First-principles data

When the band of the O-H stretch of weakly hydrogen-bonded OH bonded to Ge (one mode per cell) at the reacting site after the step O-H* + HfCl4 → O-HfCl3* + HCl on Ge(100)-(2×1), with one OH and one H on each dimer, and every OH on the same side of the row (1.3 nm² cell) is calculated with r2SCAN+rVV10 (remark: not checked against measurements; the product may have lower forms), the IR intensity per cell with the field normal to the surface is 9.1 km/mol.
When the gas-phase formation of Rh(CH₃)(CO)₄ and InH(CH₃)₂ from RhH(CO)₄ and In(CH₃)₃ via ligand exchange is calculated with ωB97M-V//ωB97X-D3(BJ) (remark: not checked against measurements; a far lower saddle may exist), the enthalpic barrier at 298 K from infinitely separated reactants along the singlet reaction path is 163.3 kJ/mol.
When the band of the Mo-O stretch of O bonded to Mo and Si (mixed with the Si-O stretch of O bonded to Mo and Si; one mode per cell) at the reacting site after the step O-MoCl4* + SiH4 → O-MoHCl3* + SiH3Cl (earlier: MoCl5 binds at O-H and loses Cl as HCl) on α-cristobalite SiO₂(101) slab bearing 4.9 single silanols (≡Si-OH) per square nanometer of surface (cell area 1.6 nm²) is calculated with r2SCAN+rVV10 (remark: noisy force constants; the product may have lower forms), the k_∥ (Cartesian, interatomic, along the bond) is 32.0 eV/Å² and the fraction of the band's vibrational character from the assigned motion is 52 %.
We ran rev-vdW-DF2 on MgCp2 adsorbed on bare TiN(111), ending in Ti (coverage 1.08 × 10¹⁴ cm⁻², molecular state) (remark: the same calculation in r2SCAN+rVV10 missed its lab check; partly dissociated, with a bond stretched by over 18%; at best metastable, as a reacted form is lower in r2SCAN+rVV10) and found that its adsorption energy, negative when adsorption is favourable is -4.13 eV.
We ran optB88-vdW//rev-vdW-DF2 on the reaction Mo(N(CH3)2)4* → Mo(CH3NCH2)(N(CH3)2)3* + H* on Mo(110) precovered with 9.1 CO per nm² (1.75 nm² cell) (remark: the same calculation in rev-vdW-DF2 missed its lab check on clean surfaces' barriers) and found that its barrier height from the adsorbed reactant to the transition state is 0.38 eV.
We ran DFT (r2SCAN) on an O atom (bonded to 4 Zn; 3.28 Å from the defect) at interstitial H (charge -1; as H on metal; nearest metals Zn at 1.7 Å, In at 1.9 Å, Zn at 2.7 Å, Zn at 2.8 Å and Zn at 3.0 Å) in indium zinc oxide (amorphous, 1 In per 5 Zn) (remark: not checked against measurements; a learned potential made the glass; usually not the lowest form at this charge; includes a lasting rearrangement of the glass; without the cell's charged background, about 0.2 eV higher per unit of positive charge; with the core hole its sign may differ) and found that its O 1s binding energy shift in the initial-state approximation, relative to the O mean in the pristine film is 0.08 eV and its initial-state contribution to the O 1s binding energy shift, referenced to the same atom with no defect present is 0.17 eV.
We ran PBEsol on HSE06 geometries on an Al substitutional on Ge in α-quartz GeO₂ in #152 (charge 0, spin 1/2, about C1 symmetry, nucleus: Al with 4 O at 1.70 to 1.87 Å, part of the defect, 1.87 Å from the atom with the most spin) (remark: HSE06, which gave the structure, may spread the hole too far; the isotropic part lacks core polarization) and found that its isotropic ²⁷Al HFCC is -25.0 MHz and its ²⁷Al anisotropic hyperfine constant b (A∥ = a + 2b) is 0.33 MHz.
We ran LAK on r2SCAN geometries on a Ga atom (bonded to 5 O; 3.99 Å from the defect) at an O vacancy holding one H (charge +1; as H on metal; the missing O was bonded to 2 In and 1 Ga; nearest metals Ga at 1.9 Å, In at 2.3 Å, In at 2.3 Å, Zn at 3.0 Å and In at 3.7 Å) in amorphous oxide with a metal composition of In:Ga:Zn = 1:2:1 (remark: such values missed their lab check; a learned potential made the glass) and found that its ⁷¹Ga C_Q is -18.5 MHz.